Simulation summary

orthorhombic MoMg₃N₄ (space group Pmn2₁, No. 31), +1.5% biaxial strain in the (010) plane, other dimensions held / r²SCAN / calculated lowest direct band-gap energy E_dir 3.475 eV
orthorhombic C₁₄H₈N₂Se₃ (space group Pca2₁, No. 29) / rVV10 / electron effective mass m* 2.58 m0
CS2 (space group P42/mnm) / rVV10 (remark: doubtful) / hole effective mass (harmonic mean over directions) 1.076 m0
monoclinic CrLi₃H₆ (space group C2/m, No. 12) / MS1 / hole effective mass (harmonic mean over directions) 0.737 m0 / maximum local spin moment 2.880 μB
tetragonal InLi₂BS₄ (space group I-4, No. 82) / PET-OMAD-S (machine-learned potential) / elastic modulus C44 32.87 GPa / VRH Poisson's ratio 0.342 / longitudinal wave velocity of the polycrystalline aggregate 4.965 km/s / vt (polycrystal) 2.436 km/s / Debye temperature from elastic constants 308.1 K
hexagonal InCa₂ (space group P-62m, No. 189) / PET-OMAD-S (machine-learned potential) / enthalpy of formation -0.38 eV per atom
monoclinic Pd₂Pt₂La₄As₃P (space group C2, No. 5), -2% biaxial strain in the (001) plane / MACE-MPA-0 (machine-learned potential) / V/N 22.0 A^3/atom
trigonal Ti₂Mo₃Se₇Te₃ (space group P3m1, No. 156) / vdW-DF2 (remark: doubtful: it includes the strain energy of another functional's geometry) / enthalpy of formation -0.45 eV per atom
Ba4Cu2Au (space group P1), Cm order / SevenNet-l3i5 (machine-learned potential) / V/N 43.1 A^3/atom
monoclinic Pb₂H₄O₂SSe (space group Pc, No. 7) / r²SCAN+rVV10 / average distance from the Pb site to its 2 nearest neighbors 2.189 Å
monoclinic C₇H₅P (space group Pc, No. 7) / r²SCAN+D3(BJ) / V/N 11.9 A^3/atom
monoclinic Ta₃Hf₂V₃C₈ (space group P2/m, No. 10) / HSE12s / mean density of states in a window of roughly ±0.4 eV centred on EF 0.317 states/eV per atom
orthorhombic Pd₂ScSb (space group Immm, No. 71) / HSE / mean density of states in a window of roughly ±0.4 eV centred on EF 0.164 states/eV per atom / energy difference ΔE with respect to the Fm-3m phase -5.68 meV atom⁻¹
tetragonal Ga₅Cu₃Ru (space group I-4m2, No. 119), at 5 GPa / GGA-PBEsol / optical reflectivity at a wavelength of 589 nm 64.08 % / 589 nm refractive index 3.443 / extinction coefficient at 589 nm 4.313 / 193 nm refractive index 0.970 / extinction coefficient at 193 nm 2.217
LuNiIn2 (space group Cmcm) / SevenNet-l3i5 (machine-learned potential) (remark: doubtful: it relaxed to a cell whose proportions differ from the given one's by over 8%) / V/N 20.3 A^3/atom
rhombohedral Ag₂Co₃Ti₂ (space group R3m, No. 160) / r²SCAN / V/N 14.5 A^3/atom